Formula, Space group, Method, Result
sodium europium telluride NaEu2Te3, C2/c, r2SCAN+rVV10, Vzz(Na) 0.16 ×10²¹ V/m²; sodium electric field gradient (EFG) asymmetry parameter 0.02; Na quadrupolar coupling constant CQ (absolute value) 0.408 MHz; highest ν_NQR(Na) 0.204 MHz
CaTaIr, P4/nmm, DFT-r2SCAN, Vzz(Ca) -1.28 ×10²¹ V/m²; calcium electric field gradient (EFG) asymmetry parameter 0.00; Ca quadrupolar coupling constant CQ (absolute value) 1.26 MHz; highest ν_NQR(Ca) 0.270 MHz; Vzz(Ta) 16.2 ×10²¹ V/m²; tantalum electric field gradient (EFG) asymmetry parameter 0.00
mercury gallium aluminum telluride HgGaAlTe4, I-4, r2SCAN+rVV10, Vzz(Ga) 1.14 ×10²¹ V/m²; gallium electric field gradient (EFG) asymmetry parameter 0.00; Ga quadrupolar coupling constant CQ (absolute value) 4.70 MHz; highest ν_NQR(Ga) 2.35 MHz; Vzz(Al) -0.41 ×10²¹ V/m²; aluminum electric field gradient (EFG) asymmetry parameter 0.00
potassium lithium plutonium sulfide K3LiPu2S6, C2/m, r2SCAN+rVV10, Vzz(Li) 0.039 ×10²¹ V/m²; lithium electric field gradient (EFG) asymmetry parameter 0.58; Li quadrupolar coupling constant CQ (absolute value) 0.038 MHz; highest ν_NQR(Li) 0.020 MHz
C7H4ONBr, P21, r2SCAN+rVV10, Vzz(O) 16.0 ×10²¹ V/m²; oxygen electric field gradient (EFG) asymmetry parameter 0.03; O quadrupolar coupling constant CQ (absolute value) 9.91 MHz; highest ν_NQR(O) 2.97 MHz; Vzz(N) 12.4 ×10²¹ V/m²; nitrogen electric field gradient (EFG) asymmetry parameter 0.48
ordered RbTe0.5S1.5, P21/c, r2SCAN+rVV10, Vzz(Te) -37.2 ×10²¹ V/m²; tellurium electric field gradient (EFG) asymmetry parameter 0.06
cerium silver manganese fluoride CeAgMnF6, P-31c, r2SCAN+U, Vzz(F) -3.63 ×10²¹ V/m²; fluorine electric field gradient (EFG) asymmetry parameter 0.87
C5H5ON3, P-1, r2SCAN+rVV10, Vzz(O) -13.7 ×10²¹ V/m²; oxygen electric field gradient (EFG) asymmetry parameter 0.48; O quadrupolar coupling constant CQ (absolute value) 8.47 MHz; highest ν_NQR(O) 2.44 MHz
bismuth rhodium telluride BiRh3Te5, P2/m, DFT-r2SCAN, Vzz(Bi) 62.6 ×10²¹ V/m²; bismuth electric field gradient (EFG) asymmetry parameter 0.28; Bi quadrupolar coupling constant CQ (absolute value) 639 MHz; highest ν_NQR(Bi) 106 MHz
Ba3LaPt2O9, C2/c, DFT-r2SCAN, Vzz(La) -3.66 ×10²¹ V/m²; lanthanum electric field gradient (EFG) asymmetry parameter 0.66; La quadrupolar coupling constant CQ (absolute value) 18.2 MHz; highest ν_NQR(La) 3.73 MHz
titanium tantalum aluminum nitride Ti4Ta2Al3N3, C2/c, DFT-r2SCAN, Vzz(Ta) 8.41 ×10²¹ V/m²; tantalum electric field gradient (EFG) asymmetry parameter 0.01; Ta quadrupolar coupling constant CQ (absolute value) 645 MHz; highest ν_NQR(Ta) 138 MHz
Hf-Zr-Fe compound Hf2ZrFe3, P4/mmm, DFT-r2SCAN, Vzz(Hf) 3.27 ×10²¹ V/m²; hafnium electric field gradient (EFG) asymmetry parameter 0.00; Hf quadrupolar coupling constant CQ (absolute value) 266 MHz; highest ν_NQR(Hf) 57.0 MHz; Vzz(Zr) 0.22 ×10²¹ V/m²; zirconium electric field gradient (EFG) asymmetry parameter 0.00
MgFe4(PO4)4, P-1, r2SCAN+U, Vzz(Mg) -1.54 ×10²¹ V/m²; magnesium electric field gradient (EFG) asymmetry parameter 0.87; Mg quadrupolar coupling constant CQ (absolute value) 7.42 MHz; highest ν_NQR(Mg) 2.00 MHz
La6Sn2AsTe3, C2/m, r2SCAN+rVV10, Vzz(Sn) 1.54 ×10²¹ V/m²; tin electric field gradient (EFG) asymmetry parameter 0.09; Vzz(As) -1.69 ×10²¹ V/m²; arsenic electric field gradient (EFG) asymmetry parameter 0.73; As quadrupolar coupling constant CQ (absolute value) 12.7 MHz; highest ν_NQR(As) 6.88 MHz
Rb2SiP4O13, P-1, DFT-r2SCAN, Vzz(Si) 0.80 ×10²¹ V/m²; silicon electric field gradient (EFG) asymmetry parameter 0.63
C7H8N2O, P21, r2SCAN+rVV10, Vzz(O) -12.4 ×10²¹ V/m²; oxygen electric field gradient (EFG) asymmetry parameter 0.95; O quadrupolar coupling constant CQ (absolute value) 7.68 MHz; highest ν_NQR(O) 2.05 MHz
Co2RuGaC, P4/mmm, DFT-r2SCAN, Vzz(Co) -4.21 ×10²¹ V/m²; cobalt electric field gradient (EFG) asymmetry parameter 0.54; Co quadrupolar coupling constant CQ (absolute value) 42.7 MHz; highest ν_NQR(Co) 8.88 MHz; Vzz(Ru) -9.27 ×10²¹ V/m²; ruthenium electric field gradient (EFG) asymmetry parameter 0.00
V-Mo-Fe compound V5MoFe4, P4/mmm, DFT-r2SCAN, Vzz(Mo) 5.19 ×10²¹ V/m²; molybdenum electric field gradient (EFG) asymmetry parameter 0.00; Mo quadrupolar coupling constant CQ (absolute value) 2.76 MHz; highest ν_NQR(Mo) 0.828 MHz
cesium silver telluride CsAgTe2, C2/m, r2SCAN+rVV10, Vzz(Cs) 1.67 ×10²¹ V/m²; cesium electric field gradient (EFG) asymmetry parameter 0.33; Cs quadrupolar coupling constant CQ (absolute value) 0.138 MHz; highest ν_NQR(Cs) 0.029 MHz; Vzz(Ag) 6.24 ×10²¹ V/m²; silver electric field gradient (EFG) asymmetry parameter 0.04
tantalum iron germanide Ta4FeGe3, I4/mcm, DFT-r2SCAN, Vzz(Ta) 11.9 ×10²¹ V/m²; tantalum electric field gradient (EFG) asymmetry parameter 0.41; Ta quadrupolar coupling constant CQ (absolute value) 915 MHz; highest ν_NQR(Ta) 193 MHz; Vzz(Fe) -5.29 ×10²¹ V/m²; iron electric field gradient (EFG) asymmetry parameter 0.00
strontium chromium nitride Sr3CrN3, P63/m, DFT-r2SCAN, Vzz(Sr) 3.81 ×10²¹ V/m²; strontium electric field gradient (EFG) asymmetry parameter 0.15; Sr quadrupolar coupling constant CQ (absolute value) 28.1 MHz; highest ν_NQR(Sr) 4.67 MHz; Vzz(Cr) 13.2 ×10²¹ V/m²; chromium electric field gradient (EFG) asymmetry parameter 0.00
Ba-Y-Pt compound BaYPt2, P4/mmm, DFT-r2SCAN, Vzz(Ba) -11.6 ×10²¹ V/m²; barium electric field gradient (EFG) asymmetry parameter 0.00; Ba quadrupolar coupling constant CQ (absolute value) 66.0 MHz; highest ν_NQR(Ba) 33.0 MHz; Vzz(Y) 5.96 ×10²¹ V/m²; yttrium electric field gradient (EFG) asymmetry parameter 0.00
terbium copper iron oxide TbCu3Fe4O12, Im-3, r2SCAN+U, Vzz(Tb) 0.00 ×10²¹ V/m²; Vzz(Cu) -13.0 ×10²¹ V/m²; copper electric field gradient (EFG) asymmetry parameter 0.31; Cu quadrupolar coupling constant CQ (absolute value) 69.0 MHz; highest ν_NQR(Cu) 35.0 MHz; Vzz(Fe) -0.95 ×10²¹ V/m²
IrAsSe, Pca21, DFT-r2SCAN, Vzz(As) 25.2 ×10²¹ V/m²; arsenic electric field gradient (EFG) asymmetry parameter 0.01; As quadrupolar coupling constant CQ (absolute value) 189 MHz; highest ν_NQR(As) 94.7 MHz; Vzz(Se) 10.3 ×10²¹ V/m²; selenium electric field gradient (EFG) asymmetry parameter 0.08